First-principles data

At the DFT-PBEsol level, Y3Cu2Al (space group P4/mmm) shows a density of states within about 0.2 eV of the Fermi level of 0.609 states/eV per atom, a shear modulus (Hill average) of 35.74 GPa, a Young's modulus (Hill average) of 92.30 GPa, an elastic constant C11 of 107.6 GPa, an elastic constant C12 of 54.93 GPa and an elastic constant C13 of 57.60 GPa. At the DFT-r2SCAN level, ThTl2F6 (space group P-62m) shows a volume of 17.5 Å³/atom. At the DFT (LDA) level, Ga4Bi3Sb (space group P-43m) shows a volume of 29.8 Å³/atom. According to BEEF-vdW, RbAgTe (space group P4/nmm) has an energy of formation of -0.63 eV/atom. At the DFT-r2SCAN level, MgZrNi2 (space group Fm-3m) shows a lattice constant a of 6.208 Å, a density of 6.465 g/cm³, a mean distance to the nearest neighbour of 2.688 Å, a shortest distance from Ni to its first shell of neighbours of 2.688 Å and a longest distance from Ni to its first shell of neighbours of 2.688 Å. According to PET-OMAD-S (machine-learned potential), CaV2Ga4 (space group I4/mmm) (remark: without LO-TO splitting) has a top optical phonon of 265 cm-1. According to DFT-r2SCAN, Zn5CdTe6 (space group P31m) has an energy of formation of -0.56 eV/atom. At the DFT-HSE06 level, InGa2Te2 (space group R3m) shows a volume of 27.0 Å³/atom. At the PET-OMat-S+D3(BJ) (machine-learned potential) level, SrCa2Bi2 (space group P-3m1) shows a volume of 36.9 Å³/atom. According to DFT-HSE06, Ga3Al2As3P2 (space group Cm) (strained +0.75% in shear between [001] and [010]) has a lowest optical phonon at the zone centre (negative if imaginary) of 74.75 cm⁻¹. At the optB86b-vdW level, Ti2Si (space group I4/mcm) (remark: doubtful: it includes the strain energy of another functional's geometry) shows an energy of formation of -0.68 eV/atom. According to DFT-HSE06, PdHgS2 (space group P3m1) (remark: doubtful: it relaxed to a cell whose proportions differ from the given one's by over 8%) has an energy of formation of -0.14 eV/atom.